Computed values

According to GGA-PBEsol, ThMn2Ge2 (I4/mmm, no. 139) (remark: without LO-TO splitting) has a maximum zone-center phonon frequency (no LO-TO splitting) of 290 cm⁻¹.
According to MEAM (force field), Fe2CoNi2 (I4mm, no. 107) (remark: without LO-TO splitting) has a maximum zone-center phonon frequency (no LO-TO splitting) of 289 cm⁻¹.
At the GGA-PBEsol level, Hg2As3I (C2/c, no. 15) (remark: without LO-TO splitting) shows a maximum zone-center phonon frequency (no LO-TO splitting) of 252 cm⁻¹.
At the PET-MAD-S 1.6 (machine-learned potential) level, Zr2CSe (R-3m, no. 166) (remark: without LO-TO splitting) shows a maximum zone-center phonon frequency (no LO-TO splitting) of 546 cm⁻¹.